rev-vdW-DF2//r2SCAN+rVV10 run on (101̄0) α-quartz SiO₂ bearing 7.6 vicinal OH groups per nm², etch step (*O)3SiF + HCl(g) → (*O)2SiClF + *OH (HCl breaking the Si-O back bond), computational cell spanning 1.31 nm² in the surface plane (remark: r2SCAN+rVV10 missed its lab check on barriers) finished: activation barrier (from the adsorbed state) = 2.03 eV, transition-state energy (relative to the separated reactants) = 1.54 eV, reverse barrier = 1.33 eV